Calculated properties

Within r²SCAN, the Ni adatom on Si-terminated fluorite NiSi2(311) (ideal cut, lowest-energy termination) (remark: this method missed its lab check on pure metals' adatoms; its lowest form is Ni on Si's site plus Si adatom; which defect holds an off-stoichiometry is unsure; a lower path may exist; a lower form of the defect may exist; this ideal face wouldn't be stable in equilibrium) is found to have an activation energy of diffusion, formation plus migration (along [0-11], stoichiometric crystal at 300 °C) of 1.75 eV and an activation energy of diffusion, formation plus migration (across [0-11], stoichiometric crystal at 300 °C) of 2.66 eV.